According to r2SCAN+rVV10, a T-phase (P42/nmc) HfO2 (101) film with 6 layers of metal ions and vacuum on both sides (indexed on a 3.6 × 3.6 × 5.2 Å cell, bare, doped with 1 Si for Hf per 45 Å² cell, dopants in the middle layers) (remark: not checked against measurements; the k-mesh can miss a band edge) has an IE (higher-E_vac face) of 7.05 eV, an IP (surface with the lower vacuum level) of 6.93 eV, a χ (face with higher E_vac) of 2.72 eV, an E_vac − E_CBM on the side where the vacuum level is lower of 2.61 eV and a computed band gap E_g (counting any surface states) of 4.32 eV. According to r2SCAN, an O atom (bonded to 4 Zn at 1.89 to 2.08 Å) in amorphous In-Ga-Zn-O (In:Ga:Zn = 1:1:4) (melt-quench model no. 2, without defects) (remark: such values missed their lab check; a learned potential made the glass) has a ¹⁷O QCC (C_Q) of -1.00 MHz and an EFG asymmetry parameter η of 0.82. At the r2SCAN+rVV10 level, a parallel bilayer of PtSe2 on HfSe2 with its upper layer shifted 5/12 of the cell's long diagonal from AbC CaB stacking (sites lettered from the bottom, anions in capitals, strained to a common lattice, AbC AbC is at 1/3) (remark: not checked against measurements) shows a bilayer energy minus that of the AbC AbC stacking sequence of 13.91 meV per unit cell, an interlayer distance between facing atomic planes of 3.134 Å and an electrostatic potential jump from the vacuum below to the vacuum above of -40.4 mV. At the r2SCAN on r2SCAN+rVV10 geometries level, a surface O atom (bonded to H and Zr, and to Mo of the adsorbate; 0.8 Å above the adsorbate-free surface's top heavy atom) beside intact adsorbed MoO2Cl2 on hydroxylated monoclinic ZrO2 (-111) facet with 4.5 μ-OH groups per nm² (coverage = 0.75/nm2) (remark: a bond of the surface opens) shows a ground-state q_Bader(O) of -1.28 e and a Bader charge on O in the core-hole state, including the charge of the hole of -0.85 e. At the r2SCAN+rVV10 level, imidazole adsorbed on β-Si3N4(0001) with 6.0 NH2 and 6.0 NH per nm² (adsorbed without dissociation, 0.67/nm²) shows a net charge of the adsorbed species by Bader partitioning of -0.05 e and a VL shift upon adsorption of 0.66 eV. At the r2SCAN+rVV10//rev-vdW-DF2 level, the reaction Ru(PhEt)(chd)(g) + 22 O3(g) → Ru(s) + C6H6(g) + 8 CO2(g) + 22 O2(g) + 6 H2O(g) (PhEt: ethylbenzene, chd: 1,3-cyclohexadiene) (remark: this method missed its lab check, putting depositions too far uphill) shows a ΔE_elec of reaction of -85.16 eV, a Δ_rG at 200 °C, p_i = 1 bar for every gas of -94.62 eV, a Δ_rG at 300 °C, p_i = 1 bar for every gas of -96.66 eV and a Δ_rG at 400 °C, p_i = 1 bar for every gas of -98.66 eV. According to ωB97X-D3(BJ), gaseous Te(SiH3)Cl⁺ (doublet, cation of: chloro(silyl)tellurium) has a d(Te–Si) of 2.568 Å, a d(Te–Cl) of 2.252 Å and a Cl-Te-Si bond angle of 94 °. According to DD-r2SCAN, a F(O) center in monoclinic hafnium oxide (energetically preferred configuration in each charge state) (remark: the supercell may bias an open shell's anisotropy; not checked against measurements) has a dE_f/dε for biaxial strain in the (001) plane, tension positive, q = 0 of -16 meV/% and a strain derivative of the defect formation energy under uniaxial tension along [100], charge state 0 of -40 meV/%. According to r2SCAN+rVV10, the reaction MoOCl4 → MoOCl4* (with its Mo=O added across a bond of the surface's Si, which opens) on dried amorphous SiO2 with 1.4 × 10¹⁴ free OH/cm² and strained, exposed surface Si (surface cell area 1.45 nm²) (remark: this method missed its lab check on barriers; one patch of a glass that a learned potential made; the slab has a lower form) has a surface reaction barrier starting from the adsorbed state of 0.49 eV and a ΔE_TS (vs. separated reactants) of -0.39 eV. According to harmonic transition-state theory on r2SCAN+rVV10//rev-vdW-DF2, dissociation of adsorbed CH3CH(CH3)OH into adsorbed CH3CH(CH3)O and an adsorbed H atom on Al-terminated γ-TiAl(110) (remark: the same calculation in rev-vdW-DF2 missed its lab check on barriers; the slab's lower magnetic state isn't used) has a log10 k_fwd (s⁻¹) at 200 °C of 9.9, a log10 k_fwd (s⁻¹) at 300 °C of 10.4, a log10 k_fwd (s⁻¹) at 400 °C of 10.8, a log10 of the backward rate constant in site⁻¹ s⁻¹ at 300 °C and unit coverages of -0.9 and a log10 of the reactive sticking coefficient at 300 °C of 0.0. At the HSE06 ΔSCF on r2SCAN geometries level, a Ga atom (with a share of the trapped electrons; neighbours O at 1.87, 1.92 and 1.92 Å; nearest metal Zn at 2.56 Å; 1.68 Å from the defect) at an O vacancy (charge 0; the missing O was bonded to 1 In, 1 Ga and 2 Zn; nearest metals Ga at 1.7 Å, Zn at 1.7 Å, Zn at 1.9 Å, In at 2.8 Å and Ga at 3.5 Å) in amorphous In-Ga-Zn-O (In:Ga:Zn = 1:3:6) (remark: not checked against measurements; a learned potential made the glass) shows a Ga 2p chemical shift in binding energy, referenced to the average of all Ga sites in the defect-free film of -0.38 eV. At the ωB97M-V//PBE0-D3(BJ) level, the gas-phase reaction SnCl3(O2CH) → SnHCl3 + CO2 (remark: not checked against measurements) shows a molar enthalpy of reaction, Δ_rH_m, at 298 K of 18.0 kJ mol⁻¹, a ΔG_rxn at 298 K and 1 bar of -25 kJ mol⁻¹, a ΔG_rxn at 500 K and 1 bar of -55 kJ mol⁻¹ and a ΔG_rxn at 700 K and 1 bar of -86 kJ mol⁻¹. According to a collision-limit estimate on r2SCAN-D4//PBE0-D3(BJ) with Lindemann falloff, the gas-phase reaction NbH3Cp2 → NbH2Cp2 + H (remark: not checked against measurements) has a log10 of the upper-bound first-order rate constant (s⁻¹) at 300 °C under 100 Pa of N2 of -5.9. According to HSE06 (relaxed in HSE06), an O vacancy in amorphous Ga-Zn oxide (Ga:Zn = 1:5) (Fermi level at the conduction band minimum, against ½O2) (remark: a learned potential made the glass; not checked against measurements) has a formation energy spread (1σ) over sites at charge +2 of 0.74 eV and a formation energy spread (1σ) over sites at charge 0 of 0.30 eV. According to r2SCAN-D4//ωB97X-D3(BJ), the gas-phase dissociative ionization e⁻ + IrCp(chd) → IrCp + chd⁺ + 2 e⁻ (chd: 1,3-cyclohexadiene) (remark: not checked against measurements) has a thermochemical onset at 0 K of 12.54 eV. According to r2SCAN+rVV10, a (10-10) slab in vacuum with 6 cation layers cleaved from bulk wurtzite ZnO (space group P6_3mc) ((2×1) cell, 1 H2O(ads)/34 Å² on each side) (remark: not checked against measurements) has a mean nearest-neighbor cation–anion distance in cation layer 1 from the surface (two-face average) of 1.951 Å, a mean nearest-neighbor cation–anion distance in cation layer 2 from the surface (two-face average) of 1.970 Å and a mean nearest-neighbor cation–anion distance in cation layer 3 from the surface (two-face average) of 1.969 Å. At the r2SCAN+rVV10 level, Mo(C6H6)2 on a Si(100)-(2×1) slab whose dimer atoms each carry one H (adsorbed without dissociation, 0.85/nm²) (remark: the gap nearly closes, so it's sensitive to the cell and method) shows a slab deformation energy of 0.00 eV, an adsorbate contribution to the deformation energy of 0.00 eV, an adsorbate-slab interaction energy, excluding deformation energies of -0.57 eV and a nonlocal dispersion component of E_ads of -0.45 eV. According to r2SCAN, an O atom (bonded to 3 In and 1 Ga; 3.64 Å from the defect) at interstitial H (charge -1; as a hydroxyl; nearest metals In at 2.5 Å, In at 2.5 Å, In at 2.8 Å, In at 3.0 Å and In at 3.1 Å) in amorphous indium-gallium oxide (3:1 In:Ga) (remark: not checked against measurements; a learned potential made the glass; it may ionize in a larger cell; metals trap two of the electrons, and in HSE06 such forms are almost never as stable as charge +1; includes a lasting rearrangement of the glass; without the cell's charged background, about 0.2 eV higher per unit of positive charge; with the core hole its sign may differ) has an initial-state O 1s core-level binding energy shift relative to the O average in the defect-free film of 0.21 eV and an initial-state O 1s core-level binding energy shift relative to the same atom in the defect-free structure of 0.01 eV. According to scalar-relativistic CCSD(T), an isolated pair of neutral Se and Cd atoms (lowest electronic state found, relative to the separate atoms) (remark: not checked against measurements) has an interaction energy at a separation of 1.4 Å of 29.12 eV, an interaction energy at a separation of 1.5 Å of 18.49 eV, an interaction energy at a separation of 1.6 Å of 11.48 eV, an interaction energy at a separation of 1.8 Å of 3.776 eV, an interaction energy at a separation of 2 Å of 0.558 eV and an interaction energy at a separation of 2.2 Å of -0.566 eV. According to r2SCAN+rVV10//rev-vdW-DF2, the decomposition of surface-bound CH3N(CH)CH2CN(CH2)CH3 to surface-bound CH3N(CH)CH2CN(CH)CH3 and hydrogen adatom on Co(0001) (remark: the same calculation in rev-vdW-DF2 missed its lab check; its magnetic state may differ from rev-vdW-DF2's; the program warned about an electronic state) has a forward activation barrier from the adsorbed reactant of 0.74 eV. At the LAK on r2SCAN geometries level, an H atom (of a hydroxyl; nearest O at 0.968 and 2.54 Å; its O has Zn at 2.01 Å (which has 4 O), Zn at 2.06 Å (4 O), In at 2.34 Å (6 O)) at interstitial H (charge -1; as a hydroxyl; nearest metals Zn at 2.6 Å, Zn at 2.7 Å, Zn at 2.8 Å, In at 2.9 Å and In at 3.3 Å) in amorphous InGaZnO4 (cooled at 270 K/ps) (remark: such values missed their lab check, which had only other elements; a learned potential made the glass; metals trap two of the electrons, and in HSE06 such forms are almost never as stable as charge +1; includes a lasting rearrangement of the glass) shows a ²H NMR quadrupolar coupling parameter C_Q of 0.293 MHz and an EFG asymmetry parameter η of 0.04. At the spin-polarized r2SCAN+rVV10 on geometries relaxed without spin level, a shorted metal-ferroelectric-metal structure of Pca2_1 Hf0.5Zr0.5O2(001) with N-terminated VN(111) as top and bottom electrodes (t_FE = 8 cation layers, ordered cations, B1-VN strained to the FE lattice, abrupt monodomain model, P vs. cubic fluorite) (remark: the same calculation in HSE06 missed its lab check; an electrode reconstructed; sensitive to spin) shows an n-type SBH (polarization away from the interface) of 2.08 eV, an electron barrier height for polarization directed toward the interface of 3.05 eV, a hole barrier height for polarization directed away from the interface of 2.59 eV and a Φ_p (P pointing toward the interface) of 1.62 eV. At the PBEsol on rescaled r2SCAN geometries level, a free-standing (110) slab, 2.33 nm thick, of cubic IrAl [Pm-3m, No. 221] (11-atomic-layer-thick film) (remark: not checked against measurements) shows an energy per atom relative to the bulk crystal at 0 K of 0.145 eV/atom and a surface excess energy based on nominal area at 0 K of 2.02 J m-2. At the harmonic transition-state theory on RPBE//rev-vdW-DF2 level, the reaction HCN* → CH* + N* on Al-terminated Al3Ta(110) shows a log10 k_fwd (s⁻¹) at 200 °C of 6.7, a log10 k_fwd (s⁻¹) at 300 °C of 7.8, a log10 k_fwd (s⁻¹) at 400 °C of 8.7, a log10 of the backward rate constant in site⁻¹ s⁻¹ at 300 °C and unit coverages of 4.2 and a log10 of the reactive sticking coefficient at 300 °C of -4.5. According to scalar-relativistic ωB97M-V, the zinc–mercury neutral-atom pair in isolation (lowest potential curve found, separated-atom asymptote set to zero) (remark: not checked against measurements) has an interaction energy at a separation of 0.8 Å of 504.7 eV, an interaction energy at a separation of 0.9 Å of 312.6 eV, an interaction energy at a separation of 1 Å of 199.1 eV, an interaction energy at a separation of 1.1 Å of 128.8 eV, an interaction energy at a separation of 1.2 Å of 83.05 eV and an interaction energy at a separation of 1.3 Å of 54.01 eV. At the r2SCAN+rVV10//rev-vdW-DF2 level, orthorhombic NbZn16 [Cmcm, No. 63] (remark: not checked against measurements) shows a heat of formation at 298 K from harmonic phonons of -0.055 eV/atom. According to RPBE//r2SCAN+rVV10, the removal of one surface atom as IrCl3(g) on iridium (111) surface, bare before adsorption, with 15.7 × 10¹⁴ Cl atoms/cm² adsorbed (0.76 nm² supercell) (remark: not checked against measurements; a rebuilt layer, which a real surface needn't reach; an upper bound) has a ΔE_removal at the most favorable site found, with any ligands drawn from the surface of 1.32 eV. At the r2SCAN+rVV10 level, a single Ru adatom on Pt(100) (remark: this method missed its lab check on barriers) shows a surface migration energy by the hopping mechanism, easiest direction of 1.288 eV and a barrier for replacement of a surface-layer atom by the adatom (exchange process) of 0.398 eV. At the transition-state theory on ωB97M(2)//PBE0-D3(BJ) level, the gas-phase reaction As(NMe2)3 + HF → AsF(NMe2)2 + HNMe2 (remark: not checked against measurements; the reactants first form a complex; the barrier from the reactants' complex may be much higher) shows a log10 of the pseudo-first-order rate constant in s⁻¹ at 100 Pa of co-reactant and 200 °C of 2.0, a log10 of the pseudo-first-order rate constant in s⁻¹ at 100 Pa of co-reactant and 300 °C of 2.1 and a log10 of the pseudo-first-order rate constant in s⁻¹ at 100 Pa of co-reactant and 400 °C of 2.2. According to RPBE, chlorine at the coincidence-lattice interface of copper (111) with the oxygen-terminated (0001) face of α-quartz SiO2 (1 solute per 0.66 nm², 4:1 surface unit cell match, twist angle 0°, SiO2 strain 2.8% and 2.8%) (remark: not checked against measurements; an idealized interface, with no sites tried inside the SiO2) has a lowest segregation energy, referenced to a substitutional site in bulk Cu (negative values favour segregation) of -1.83 eV. At the ωB97M-V//ωB97X-D3(BJ) level, the gas-phase dissociative ionization e⁻ + BMe(NH3) → B(NH3) + CH3⁺ + 2 e⁻ (remark: not checked against measurements) shows a thermochemical onset at 0 K of 13.55 eV. According to r2SCAN, hexagonal Nb5Ge3 [P63/mcm, No. 193] has a unit-cell parameter a of 7.673 Å and a unit-cell parameter c of 5.309 Å. Experiment gives it a = 7.72 Å (hexagonal, impurity phase in deposited Nb3Ge, X-ray diffraction).